With rev-vdW-DF2, we obtain for WOF<sub>4</sub>* → WOF<sub>3</sub>* + F* on Cl-precovered, Si-terminated tetragonal WSi<sub>2</sub>(112) (6.4 Cl/nm²) (1.24 nm² cell) (remark: this method missed its lab check on clean surfaces' barriers; the surface itself rearranges; the layer has a lower arrangement that the search missed; may include a further rebuilding of the surface) an activation barrier relative to the adsorbed reactant of 0.73 eV.

Calculations on the decomposition of surface-bound CH<sub>2</sub>CH(O)CCH to surface-bound CHCCH(CH)O and hydrogen adatom on Ir(100) with r2SCAN+rVV10//rev-vdW-DF2 (remark: the same calculation in rev-vdW-DF2 missed its lab check) yield an activation barrier relative to the adsorbed reactant of 0.45 eV.

With rev-vdW-DF2, we obtain for the elementary step AlCl3* → AlCl2* + Cl* on Al3Ti(110) (Al termination) with N(CH3)2 pre-adsorbed at 3.6 per nm² (1.4 nm² cell) (remark: this method missed its lab check on clean surfaces' barriers; the barrier may be too high, as the path starts above the reactants' lowest state) an activation barrier relative to the adsorbed reactant of 1.33 eV, an E<sub>TS</sub> relative to the gas-phase reactant of -0.40 eV and a ΔΔE_TS (covered − clean, each vs. gas phase) of 1.43 eV.

With rev-vdW-DF2, we obtain for the reaction Ru(hfac)2(CO)2* → Ru(hfac)2(CO)* + CO* on Ru(0001) precovered with 15.7 Zn per nm² (1.59 nm² cell, hfac: hexafluoroacetylacetonate) (remark: this method missed its lab check on clean surfaces' barriers) an activation barrier relative to the adsorbed reactant of 1.77 eV and an E<sub>TS</sub> relative to the gas-phase reactant of 1.32 eV.

Calculations on the conversion of surface-bound AlH(N(CH<sub>3</sub>)<sub>2</sub>) to surface-bound Al(N(CH<sub>3</sub>)<sub>2</sub>) plus one H adatom on the aluminum/ruthenium-terminated (110) face of RuAl with RPBE//rev-vdW-DF2 (remark: the top lies below the separated reactants or products) yield an activation barrier relative to the adsorbed reactant of 0.06 eV.

Calculations on the reaction Rh(EtCp)(cod)* → Rh(cyclo[CCH2CH2CHCHCH2CH2CH])(EtCp)* + H* on Rh(211) precovered with 1.1 (EtCp) per nm² (1.78 nm² cell, cod: 1,5-cyclooctadiene) with optB88-vdW//rev-vdW-DF2 (remark: the same calculation in rev-vdW-DF2 missed its lab check on clean surfaces' barriers; an adsorbate's ring lies on the surface, and has nearly left its metal; DFT didn't follow the whole path) yield an activation barrier relative to the adsorbed reactant of 0.62 eV.

With optB88-vdW//rev-vdW-DF2, we obtain for Mo(C<sub>6</sub>H<sub>6</sub>)(CO)<sub>3</sub>* → Mo(cyclo[CCHCHCHCHCH])(CO)<sub>3</sub>* + H* on Mo(110) with 9.1 NH per nm² already adsorbed (1.75 nm² cell) (remark: the same calculation in rev-vdW-DF2 missed its lab check on clean surfaces' barriers; the layer rearranges into a lower form than its reference; the barrier may be too high, as the path starts above the reactants' lowest state; counts from the reactant's rearranged layer; the top may be too high, as its layer is in a higher form than the reactant's) an activation barrier relative to the adsorbed reactant of 1.50 eV.

With optB88-vdW//rev-vdW-DF2, we obtain for the reaction SiH2I2* → SiHI2* + H* on Si-terminated CoSi2(111) precovered with 2.7 Me-amd per nm² (1.49 nm² cell, Me-amd: N,N'-dimethylacetamidinate) (remark: the same calculation in rev-vdW-DF2 missed its lab check on clean surfaces' barriers; the layer has a lower arrangement that the search missed; the barrier may be too low, as DFT didn't follow the whole path) an activation barrier relative to the adsorbed reactant of 0.50 eV and an E<sub>TS</sub> relative to the gas-phase reactant of -0.38 eV.

Calculations on CH<sub>3</sub>N(CH<sub>3</sub>)CHCH<sub>2</sub>* dissociation to N(CH<sub>3</sub>)<sub>2</sub>* and CH<sub>2</sub>CH* on the mixed Ni/Si termination of NiSi(010) (b < a < c setting) with RPBE//rev-vdW-DF2 yield an activation barrier relative to the adsorbed reactant of 0.99 eV and an E<sub>TS</sub> relative to the gas-phase reactant of 0.27 eV.

With rev-vdW-DF2, we obtain for the reaction AlH2(N(CH3)2)* → AlH(N(CH3)2)* + H* on Al-terminated Ni2Al3(10-11) (remark: this method missed its lab check) an activation barrier relative to the adsorbed reactant of 0.52 eV and an E<sub>TS</sub> relative to the gas-phase reactant of -2.13 eV.

With RPBE//rev-vdW-DF2, we obtain for CH<sub>3</sub>CH(CH<sub>2</sub>)CH<sub>3</sub> ligand loss from Al(CH<sub>3</sub>CH(CH<sub>2</sub>)CH<sub>3</sub>)F* to give AlF* and CH<sub>3</sub>CH(CH<sub>2</sub>)CH<sub>3</sub>* on the Al-terminated (100) surface of NiAl (remark: the saddle has no imaginary mode on a rigid slab; the barrier may be too low, as DFT didn't follow the whole path) an activation barrier relative to the adsorbed reactant of 0.57 eV.

With rev-vdW-DF2, we obtain for the dissociation of SiBr<sub>3</sub>Cl* into SiBr<sub>2</sub>Cl* and Br* on Si-terminated hexagonal MoSi<sub>2</sub>(10-11) (remark: this method missed its lab check; the surface itself rearranges) an activation barrier relative to the adsorbed reactant of 0.56 eV and an E<sub>TS</sub> relative to the gas-phase reactant of 0.03 eV.